[HSE06] Si2N2O (Cmc21, No. 36), missing nitrogen atom, M_tot = 0 μ_B at q = +3, M_tot = 1 μ_B at q = +2 (remark: the same atoms are lower as another defect; one charge is never the lowest (negative U); one vibration describes it poorly; such barriers missed their lab check, and real ones can be far lower): Marcus activation energy for electron capture by the defect in charge state +3 = 1.06 eV, classical barrier for hole capture at charge state +2 (configuration-coordinate diagram) = 0.31 eV, non-radiative hole-capture barrier by Marcus theory, starting from charge state +2 = 0.26 eV
[r2SCAN+rVV10] amorphous SiO2 surface with OH at an areal density of 4.1 nm⁻², surface O atom (bonded to Si, and to Hf of the adsorbate; 0.5 Å below the adsorbate-free surface's top heavy atom) beside the adsorbed product of the step (O)2HfCl2* + H2O → (O)2HfCl(OH)* + HCl (earlier: HfCl4 binds at O-H and loses Cl as HCl, then the grafted group loses Cl as HCl to another O-H), surface coverage 0.69 nm⁻² (remark: one small patch, and a learned potential made the glass; the surface is metastable, as it has a lower form; the product may have lower forms): length of the O–Si bond = 1.59 angstrom, substrate–adsorbate bond distance d(O–Hf) = 1.92 angstrom
[PBEsol on rescaled r2SCAN geometries] TiN (Fm-3m, No. 225), S at a vacancy trap on the Ti sublattice (remark: not checked against measurements; the small cell strains the interstitial, raising its energy): log₁₀ cv for 50% S trapping at 100 °C (cv in vacancies per host atom) = -35.6, log₁₀ cv for 50% S trapping at 400 °C (cv in vacancies per host atom) = -20.1, log₁₀ cv for 50% S trapping at 800 °C (cv in vacancies per host atom) = -12.9
[DD-PBE0 + transition-state theory with r2SCAN prefactors] amorphous gallium zinc oxide (Ga:Zn = 1:2 in atomic ratio) with interstitial hydrogen, independent structural model 2 with 156 atoms (remark: a learned potential made the glass; the activation energy is too high, to judge by measurements): diffusion activation energy of the defect (charge state +1, 100–400 °C) = 1.49 eV, log10 D0 (cm²/s), q = +1, 100–400 °C = -2.1
[PBEsol on r2SCAN geometries] Al3Sc (Pm-3m), Al migration by the vacancy mechanism, self-diffusion, rich limits set by the pure elements or spontaneous vacancies, ignoring other compounds (remark: the same calculation in r2SCAN missed its lab check; diffusion in real samples may be far faster): diffusion activation energy at the equilibrium vacancy concentration under Al-rich conditions = 2.56 eV, diffusion activation energy at the equilibrium vacancy concentration under Sc-rich conditions = 1.93 eV
[HSE06] m-HfO2, substitutional rhenium impurity at the hafnium site, M_tot = 0 μ_B at q = +3, M_tot = 1 μ_B at q = +2: generalized coordinate change ΔQ, charge states +3/+2 = 1.99 amu^½ Å, max. atomic displacement, +3/+2 = 0.13 angstrom
[HSE06//r2SCAN+rVV10] β-Si3N4(0001) with 6.0 NH2 and 6.0 NH per nm², after replacing 0.7 NH2 per nm² by Cl, 1.50 nm² supercell: change in vacuum level on surface modification, aligned to the potential in the slab interior = 0.29 eV
[r²SCAN] amorphous In-Ga-Zn-O (In:Ga:Zn = 1:1:4), O atom (bonded to 4 Zn; to 3 Zn without the defect; 3.00 Å from the defect) at interstitial H (charge -1; as H on metal; nearest metals Ga at 1.5 Å, In at 2.3 Å, Zn at 2.5 Å, Zn at 2.5 Å and Zn at 3.1 Å) (remark: not checked against measurements; a learned potential made the glass; usually not the lowest form at this charge; includes a lasting rearrangement of the glass; without the cell's charged background, about 0.2 eV higher per unit of positive charge; with the core hole its sign may differ): initial-state chemical shift of the O 1s binding energy from its mean in the defect-free film = 0.06 eV, O 1s binding energy shift without final-state effects, relative to the same atom in the absence of the defect = 0.33 eV
[rev-vdW-DF2] Ta(HBr)(NH)Br4/ε-TaN(10-11) (N-terminated surface) (remark: some starts fell apart, so it may be short-lived): N–H bond length in the adsorbate = 1.05 angstrom
[DLPNO-CCSD(T)/CBS//B3LYP-D4 plus ωB97M-V/SMD solvation] reaction Si(SiH3)2F-SiH3 + F⁻ (Si-Si cleavage, aqueous, Si cluster model), explicit solvation by 3 further H2O, 1 mol dm⁻³ etchant, by an associative mechanism (remark: this method missed its lab check; no saddle was found, so a constrained structure stands in for it): ΔG_TS1 relative to the sum of the isolated reactants (Si–F bond making, T = 25 °C) = 37.8 kJ mol⁻¹, G_rel of the second TS (Si–Si bond rupture, 25 °C, zero at the isolated reactants) = 76.8 kJ mol⁻¹
[harmonic transition-state theory on rev-vdW-DF2] conversion of NH* + O* to OH* + N* over IrSi(011) with Si termination (b the shortest axis, c the longest) (remark: this method missed its lab check on barriers): lg(kf/s⁻¹) at 200 °C, site-normalised, unit coverages = 12.3, lg(kf/s⁻¹) at 300 °C, site-normalised, unit coverages = 12.4, lg(kf/s⁻¹) at 400 °C, site-normalised, unit coverages = 12.5, log10 of the site-normalized backward rate constant in s⁻¹ at unit coverages, 300 °C = 8.6
[RPBE//rev-vdW-DF2] the reaction N2* → 2 N* on Co(0001) (remark: not checked against measurements): reaction energy at infinite separation of the adsorbed species = 0.18 eV
[LDA] w-AlN with 8.33% La on the cation sublattice, ordered as complete columns parallel to c, Al44La4N48 supercell, cell shape and volume relaxed to zero stress (remark: the same calculation in r2SCAN+rVV10 missed its lab check): thickness-mode electromechanical coupling coefficient kt² = 3.7 %
[B2GP-PLYP-D3(BJ)//ωB97X-D3(BJ)] gaseous CuCp(PMe3), name: (cyclopentadienyl)(trimethylphosphine)copper (remark: not checked against measurements): vertical ionization energy = 7.06 eV, adiabatic IE = 6.89 eV
[GGA-PBEsol] wz-GaN:Mg,Hf with 8.33% Mg and 8.33% Hf as percentages of all cation sites, zero pressure, one Ga40Mg4Hf4N48 SQS (remark: not checked against measurements): thickness-mode electromechanical coupling coefficient kt² = 4.2 %
[rev-vdW-DF2] clean α-Al2O3(0001) surface, ordered monolayer of the phosphonic acid C11H25O3P (R-PO(OH)2 → RPO3H* + H*, R = undecyl, H* on a surface anion), Γ = 2.56 molecules nm⁻², 1/cell (remark: this kind of calculation missed its lab check; such tilts were far too large; protons moved, so the layer isn't quite the equation's product; includes a rearrangement of the surface): polar angle of the tail axis measured from the substrate normal = 63 deg